Calculated properties

| formula | space group | case | theory | result |
|---|---|---|---|---|
| K4Sn3Se8 | No. 68 | neutral vacant Se site, Se-rich | r2SCAN+rVV10 | energy of formation 1.37 eV |
| TiCoB3 | No. 63 | - | r²SCAN | K_0 280 GPa |
| Sc5Se3 | No. 62 | - | r2SCAN+rVV10 | net magnetic moment μ 0.00 μB per atom |
| NiAs-type aluminum phosphide | No. 194 | temperature: 300 | PET-OMAD, anharmonic (SCPH), static frequency at 300 K, on a structure that the potential relaxed and DFT didn't | static frequency of the lowest Γ-point optical phonon at 300 K from SCPH with a machine-learned potential 179 cm^-1 |